First-principles data

compound, symmetry, system, theory, result, experiment
Mn7Ti2O18, C2/m, "double counting: following, kelvin: 600", PBEsol+DMFT at 600 K, "magnetic ions' share of the states at the poorer edge of the gap by DMFT, taken as 0 if there is no gap or a wide band sets it 55 %", -
Ca2Ga2O5, Pnma, -, HSE06, theoretical least direct gap 4.05 eV; density 4.57 g/cm³; energy above competing phases 24 meV/atom, -
Ga3AlN4, P-43m, -, HSE06, net magnetic moment 0.0 μB per atom, -
wurtzite BP, P63mc, -, an optimally tuned hybrid, theoretical band gap 1.8 eV, "BP (zinc blende, F-43m): band gap 2.0 eV"